Calculated properties

a-InGaZnO4 at a low density of 5.24 g/cm³, 14 O atoms (those within 4 Å of the defect) at an O vacancy holding one H (charge -1; as H on metal; the missing O was bonded to 1 Ga and 2 Zn; nearest metals Zn at 1.6 Å, Ga at 1.7 Å, Zn at 2.1 Å, Zn at 2.8 Å and Zn at 3.7 Å)
functional: r2SCAN
remark: not checked against measurements; a learned potential made the glass; it may ionize in a larger cell; metals trap two of the electrons, and in HSE06 such forms are almost never as stable as charge +1; without the cell's charged background, about 0.2 eV higher per unit of positive charge
average initial-state O 1s BE shift vs. the same atoms in the defect-free cell: -0.21 eV